Computed values

When bct Si (I4/mmm) is calculated with PBEsol, the length of lattice vector a is 6.644 angstrom, the unit-cell parameter c is 3.838 angstrom, the mass per unit volume is 2.202 g cm⁻³ and the average nearest-neighbor distance is 2.340 angstrom. When Si (Fd-3m) is measured, the density is 2.33 g/cm³ (bulk).

We ran SevenNet-0 (machine-learned potential) on GaAlP2 (R3m) (on the lattice of GaAlAs2) (remark: without LO-TO splitting) and found that its top zone-centre optical mode is 332 1/cm.

We ran PET-OMat-S (machine-learned potential) on Al5AsSb4 (R3m) (-2% biaxial strain in the (0001) plane) and found that its atomic volume is 28.0 Å^3/atom.

When Nb$_2$O$_5$ (Pmm2) (+1% (010) biaxial strain) is calculated with PBEsol, the length of lattice vector a is 3.846 angstrom, the unit-cell parameter b is 7.268 angstrom, the unit-cell parameter c is 6.246 angstrom, the mass per unit volume is 5.056 g cm⁻³, the average nearest-neighbor distance is 1.923 angstrom and the min. Nb–1NN distance is 1.886 angstrom. As measured, unstrained Nb2O5 (phase not stated) has a density of 4.55 g/cm³.